| Compound | Symmetry | Functional | Remark | Result |
|---|---|---|---|---|
| Sr2MnCl6 | P21/c | r²SCAN+U | the magnetic order is undecided | largest atomic moment 4.46 μB; magnetisation 0.00 T; lead of parallel spins over the best other order 0.0 meV per magnetic atom |
| Sr7Cu8ZnO16 | Fmm2 | r²SCAN+U | - | largest atomic moment 0.55 μB; magnetisation 0.00 T |